| Compound | System | Theory | Result |
|---|---|---|---|
| gaseous BCl3 | - | PBE0-D3(BJ) | B-Cl internuclear separation (center-ligand) 1.737 Å; intrinsic atomic orbital partial charge on the central boron 0.14 e; q(B) of the central atom from Bader analysis 2.07 e |
| gaseous BCl3⁻ | doublet, anion of: boron trichloride | ωB97X-D3(BJ) | B–Cl distance (center to ligand) 1.849 Å; angle between two B–Cl bonds 112 deg |
| gaseous BCl | name: boron monochloride | ωB97X-D3(BJ) | boron–chlorine distance 1.716 Å |
| intermediate in the gas-phase ligand-exchange reaction WOCl4 + BH3 → WH(O)Cl3 + BH2Cl | singlet spin state, old bonds retained alongside the new | ωB97X-D3(BJ) | d(B–Cl) for the bond formed by the reaction 1.89 Å; MBO(B–Cl) for the bond formed during the reaction 0.87 |
| reaction of BF3 with HCl to form BClF2 and HF in the gas phase | - | ωB97X-D3(BJ) | B-Cl bond length in the first product (bond formed by the reaction) 1.74 Å; MBO(B–Cl) for the new bond in the first product 1.30; Hirshfeld atomic charge of boron in product 1 0.34 e; new H–F bond length in the second product 0.93 Å; Mayer's bond order for the new hydrogen-fluorine bond in the second-listed product 0.97 |
| transition state for the gas-phase ligand-exchange reaction BCl3 + BH3 → BHCl2 + BH2Cl | step 1 of 2 on the singlet surface | ωB97X-D3(BJ) | d(B–Cl) for the bond formed by the reaction 2.29 Å; MBO(B–Cl) for the bond formed during the reaction 0.35 |
| transition state for the gas-phase ligand-exchange reaction RuCl2(CO)3 + BH3 → RuHCl(CO)3 + BH2Cl | step 2 of 2 on the singlet surface | ωB97X-D3(BJ) | d(B–Cl) for the bond formed by the reaction 1.81 Å; MBO(B–Cl) for the bond formed during the reaction 0.99 |
| saddle point for the gas-phase BCl3 + H2O2 → BCl2OOH + HCl protonolysis reaction | via the spin-singlet route | ωB97X-D3(BJ) | interatomic distance R(B-Cl) of the cleaving bond 2.18 Å; Mayer bond order for the B-Cl bond being cleaved 0.67; interatomic distance R(H-O) of the cleaving bond 1.29 Å; Mayer bond order for the H-O bond being cleaved 0.34; forming B–O bond length 1.50 Å; Mayer bond order of the forming B-O bond 0.99 |
| gaseous BCl2(PH3)⁺ | singlet, cation of: dichloro(phosphine)boron | ωB97X-D3(BJ) | B–Cl distance (center to ligand) 1.701 Å; boron–phosphorus distance 1.972 Å; angle between two B–Cl bonds 128 deg; smallest chlorine–boron–phosphorus angle 115 deg; maximum Cl–B–P valence angle 117 deg |
| transition state for gas-phase addition of BCl3 to MoO2Br2 to form MoO(BCl2O)Br2Cl | via the spin-singlet route | ωB97X-D3(BJ) | interatomic distance R(B-Cl) of the cleaving bond 1.85 Å; Mayer bond order for the B-Cl bond being cleaved 1.05; forming Mo–Cl bond length 3.24 Å; Mayer bond order of the forming Mo-Cl bond 0.20; forming B–O bond length 1.61 Å; Mayer bond order of the forming B-O bond 0.62 |
| gaseous BCl(OiPr) | name: chloro(isopropoxo)boron | ωB97X-D3(BJ) | boron–chlorine distance 1.754 Å; boron–oxygen distance 1.325 Å; angle between the B–Cl and B–O bonds 122 deg |
| post-reaction complex for the gas-phase ligand metathesis BCl3 + AlH(CH3)2 → BHCl2 + Al(CH3)2Cl | spin multiplicity 1 | ωB97X-D3(BJ) | boron–chlorine distance for the bond that the reaction cleaves 1.96 Å; boron-chlorine bond order from Mayer analysis for the bond that the reaction breaks 0.79; aluminum–hydrogen distance for the bond that the reaction cleaves 3.84 Å; aluminum-hydrogen bond order from Mayer analysis for the bond that the reaction breaks 0.00; d(B–H) for the bond formed by the reaction 1.19 Å; MBO(B–H) for the bond formed during the reaction 0.97 |